Computed values

We ran r2SCAN+rVV10 on a surface Ir atom (bonded to 9 Ir, and to S of the adsorbate; 1.2 Å below the adsorbate-free surface's top heavy atom) beside intact adsorbed COS on Ir(111), with a quarter layer of O in fcc hollows (2×2) (coverage 0.98 per nm²) (remark: at best metastable, as a reacted form is lower) and found that its shortest bond length Ir-Ir is 2.71 Å, its longest bond length Ir-Ir is 2.77 Å and its bond length Ir-S (to the adsorbate) is 2.29 Å.